First-principles data

According to r2SCAN meta-GGA, a PrRh3C(111) slab [Pm-3m] (outermost layer C, subsurface PrRh3 and, on the other side, outermost layer PrRh3, subsurface C) has a mean surface energy γ of 1.61 J m⁻² and a mean surface stress (f_xx + f_yy)/2 (tension positive) of 2.3 N/m.
At the r2SCAN with HSE06 band edges level, a vacancy on the oxygen sublattice in Y2WO6 [P2_12_12_1] (4a (0.08, 0.84, 0.03)) (remark: further charges may be stable) shows a full width at half maximum of the emission band at room temperature for hole capture at charge +1 of 0.73 eV.
At the r2SCAN meta-GGA level, the (001) surface of Y3Pd [Pnma] (ending in Pd over Y) shows a vacuum work function of 3.35 eV.
According to r2SCAN meta-GGA, a BaPtGe3(001) slab [I4mm] (outermost layer half a layer of Ba, subsurface Ge and, on the other side, outermost layer half a layer of Ba, subsurface Pt) has a mean surface energy γ of 0.93 J m⁻² and a mean surface stress (f_xx + f_yy)/2 (tension positive) of 0.3 N/m.